Calculated properties

We ran RPBE//r2SCAN+rVV10 on the etch step (*Si)(*SiH)2SiF + HCl(g) → (*Si)(*SiH)SiClF + *SiH2 (HCl breaking the Si-Si chain bond) on (110) surface of silicon with every outermost atom terminated by a single hydrogen atom (computational cell spanning 1.25 nm² in the surface plane) (remark: r2SCAN+rVV10 missed its lab check on barriers) and found that its activation barrier (from the adsorbed state) is 1.86 eV, its transition-state energy (relative to the separated reactants) is 1.84 eV and its reverse barrier is 1.05 eV.
When the etch step (*O)2SiF(OH) + HF(g) → (*O)2SiF2 + H2O(g) (HF replacing OH) on amorphous SiO2 surface with an OH density of 4.1 nm⁻² (site with one Si atom initially bonded to one F (1.59 Å) and three O (1.59, 1.61, 1.63 Å), 1.45 nm² surface cell) is calculated with rev-vdW-DF2//r2SCAN+rVV10 (remark: r2SCAN+rVV10 missed its lab check on barriers; one patch of a glass that a learned potential made; one site of one small amorphous model; the reference surface relaxed to a lower form; the surface is metastable, as it has a lower form), the activation barrier (from the adsorbed state) is 0.86 eV, the transition-state energy (relative to the separated reactants) is 0.40 eV and the reverse barrier (from an intermediate) is 0.93 eV.